* PbHo2Te4 (lead holmium telluride) (No. 10): r2SCAN cell volume per atom 35.6 A^3/atom
* Sr16Zn7SnP16 (strontium zinc tin phosphide) (No. 1): HSEsol cell volume per atom 25.4 A^3/atom
* TlAg16Mg7O32 (I-4): r2SCAN cell volume per atom 11.6 A^3/atom
* intermetallic Ca3Pd2 (No. 148): r2SCAN cell volume per atom 25.8 A^3/atom
* In2SnTe (indium tin telluride) (No. 129): r2SCAN cell volume per atom 30.6 A^3/atom
* PdGe7Te16 (I-4): r²SCAN+rVV10 cell volume per atom 31.7 A^3/atom
* RuSi26C27 (F-43m): r2SCAN cell volume per atom 10.4 A^3/atom
* Ca3AlAs3 (calcium aluminum arsenide) (No. 62): r2SCAN cell volume per atom 24.6 A^3/atom